Calculated properties

orthorhombic NbMoO₅ [Amm2, No. 38] / DFT-PBE / net magnetic moment μ: 0.09 Bohr magnetons per atom
tetragonal ordered Al₀.₅In₀.₅BSb₂ [P4̄m2, No. 115], +1% biaxial strain in the (110) plane / DFT-PBE / V/N: 25.5 Å³ per atom
tetragonal Ba₃Bi₂O₆ [I4/mmm, No. 139] / DFT-PBEsol / Θ_D (elastic): 264.3 K
cubic FeCoZnSi [F4̄3m, No. 216], at 3 GPa / DFT-PBE / density of states at the Fermi energy: 1.224 states/eV per atom / average Fermi velocity: 2.104 10⁵ m/s / spin polarization ratio near the Fermi energy: -69.89 % / largest atomic spin magnetic moment: 2.392 Bohr magnetons
tetragonal Sr₃TiO₅ [I4/mcm, No. 140] / rigid-ion Morse (force field) (remark: without LO-TO splitting) / highest-frequency Γ mode without LO–TO splitting: 833 cm-1
rhombohedral scandium aluminate [R3̄c, No. 167] / DFT-PBEsol / lowest q = 0 optical phonon frequency ν_opt (minus sign if imaginary): -204.2 cm-1
tetragonal ordered CaZr₀.₅Ti₀.₅O₃ [P4/mmm, No. 123] / DFT (r2SCAN) / theoretical min. direct gap: 2.438 eV
PtSSe, isolated sheet / HSEsol / theoretical band-gap energy: 0.00 eV
In5P3As2 [I-4m2] / DFT-PBEsol / second-order elastic constant C33: 87.42 GPa / second-order elastic constant C44: 39.39 GPa / Voigt-Reuss-Hill Poisson ratio ν_VRH: 0.293 / Vickers hardness (empirical model): 4.486 GPa / longitudinal sound speed in the polycrystalline material: 4.447 km s⁻¹ / shear sound speed (polycrystalline): 2.408 km s⁻¹
Hg5ZnS5Se [P2] / PET-OMAD-S (machine-learned potential) (remark: without LO-TO splitting) / highest-frequency Γ mode without LO–TO splitting: 284 cm-1
LiPdGaCl6 [P-31c] / MACE-MPA-0 (machine-learned potential) / formation energy: -1.03 eV atom⁻¹
In2CuSn [P3m1] / DFT-PBEsol / theoretical band-gap energy: 0.00 eV